First-principles data

At the DFT (LDA) level, HfSnSe4 [P2/m] shows an electronic DOS in a window of about ±0.2 eV centered on the Fermi energy of 0.250 states/eV per atom.
At the DFT (PBEsol) level, the (010) surface of YScN2 [C2/m] (6.6 Å film) shows an electron affinity χ of 2.17 eV.